Simulation summary

Task: estimate the Boltzmann equation in r²SCAN result for orthorhombic ZrAsTe (Immm) (remark: without scattering by electrons; metallic, and in good metals electrons carry most of the heat; the lattice part leaves out scattering by electrons, so may be too high).
Answer: ratio of the best direction's lattice thermal conductivity to the worst's at 300 K by the Boltzmann equation in r2SCAN 2.37, lattice thermal conductivity in its worst direction at 300 K by the Boltzmann equation in r2SCAN 6.41 W/(m K) and mean lattice thermal conductivity in r2SCAN at 300 K 10.04 W/(m K)

Q: What does Boltzmann equation in r²SCAN give for orthorhombic Y$_3$Gd$_5$O$_{12}$ (I2$_1$2$_1$2$_1$) (remark: without scattering by spins)?
A: The ratio of the best direction's lattice thermal conductivity to the worst's at 300 K by the Boltzmann equation in r2SCAN is 1.04, the lattice thermal conductivity in its worst direction at 300 K by the Boltzmann equation in r2SCAN is 9.54 W/(m K) and the mean lattice thermal conductivity in r2SCAN at 300 K is 9.8 W/(m K).